Calculated properties

interstitial Ca atom in organosilicate glass (SiCOH) with one methyl per three Si atoms, EF at midgap | DD-PBE0 on r2SCAN geometries (remark: not checked against measurements; the glass is a bond-switching model) | lowest-energy charge state: 2 e
gaseous SOBr2⁺, doublet, cation of: thionyl bromide | ωB97X-D3(BJ) | harmonic frequency ω_1 (of 6 modes, lowest first): 133 cm⁻¹ | harmonic frequency ω_2 (of 6 modes, lowest first): 264 cm⁻¹ | harmonic frequency ω_3 (of 6 modes, lowest first): 297 cm⁻¹ | harmonic frequency ω_4 (of 6 modes, lowest first): 390 cm⁻¹ | harmonic frequency ω_5 (of 6 modes, lowest first): 501 cm⁻¹ | harmonic frequency ω_6 (of 6 modes, lowest first): 1258 cm⁻¹